Calculated properties

| crystal | space group | case | theory | remark | result | experiment |
|---|---|---|---|---|---|---|
| ordered Sc$_{0.75}$Al$_{0.25}$N | Cm | - | PBEsol | doubtful: it relaxed to a cell whose proportions differ from the given one's by over 8% | hole eff. mass (directional harmonic avg.) 0.375 mₑ | - |
| Mo4SSe7 | P3m1 | +1% biaxial strain in the (0001) plane, other dimensions held | LDA | - | hole eff. mass (directional harmonic avg.) 0.955 mₑ | - |
| Ta3N5 | Imm2 | -3% biaxial strain in the (001) plane | LDA | - | hole eff. mass (directional harmonic avg.) 0.429 mₑ; ΔE vs. the undeformed cell 38.72 meV per atom; avg. in-plane stress (+ = tension) -19.08 GPa | - |
| CsLuS2O8 | C2/m | - | r²SCAN | doubtful | hole eff. mass (directional harmonic avg.) 3.663 mₑ | - |
| Mg$_4$SnSiO$_8$ | P2/m | at a pressure of 3 GPa | PBE | - | hole eff. mass (directional harmonic avg.) 1.482 mₑ | - |
| Cs$_2$Pb$_2$F$_3$Br$_3$ | Pmm2 | - | revPBE | - | hole eff. mass (directional harmonic avg.) 0.842 mₑ | - |
| hematite (iron(III) oxide) | - | - | PBE | doubtful: the run may have ended in a false, metastable or unconverged electronic or spin state | hole eff. mass (directional harmonic avg.) 1.118 mₑ; maximum local spin moment 3.411 μ_B | ordered moment = 4.9 μB (α, for Fe) |
| calcium carbonate (CaCO$_3$) | Pnma | lattice fixed to that of PbCO$_3$ | GLLB-SC | - | hole eff. mass (directional harmonic avg.) 3.064 mₑ | - |
| In$_2$GaAlN$_4$ | Cm | +1.5% [100] uniaxial strain, lateral dimensions fixed | PBEsol | - | hole eff. mass (directional harmonic avg.) 0.197 mₑ; ΔE vs. the undeformed cell 2.636 meV per atom; axial stress under uniaxial loading (tensile positive) 4.748 GPa | - |
| GeSc$_2$Se$_2$Te$_2$ | I$\bar{4}$m2 | - | TASK | - | hole eff. mass (directional harmonic avg.) 0.188 mₑ | - |
| thortveitite (scandium disilicate) | C2/m | biaxially strained by -1% in the (001) plane | PBE | doubtful | hole eff. mass (directional harmonic avg.) 3.362 mₑ | - |
| BST50 (BaSrTi$_2$O$_6$) | Pm | at a pressure of 6 GPa | PBEsol | doubtful: the cell may not be fully relaxed | hole eff. mass (directional harmonic avg.) 1.123 mₑ | - |